Calculated properties

Ta2Nb3Ni (R-3m) / HSE06 / calculated energy gap: 0.00 eV
orthorhombic NaAu3Co4O8 (Imm2, orthorhombic) / r²SCAN+rVV10 / calculated energy gap: 0.63 eV